ωB97X-D3(BJ) gives the transition state of the gas-phase oxidative addition Ir(MeCp) + H2S → IrH(MeCp)(SH) (singlet-state reaction) a breaking S–H bond length of 1.40 angstrom, a S-H Mayer bond order (breaking bond) of 0.82, a length of the forming Ir–S bond of 2.22 angstrom, a Mayer bond order of the developing iridium–sulfur bond of 1.01, a length of the forming Ir–H bond of 2.15 angstrom and a Mayer bond order of the developing iridium–hydrogen bond of 0.15.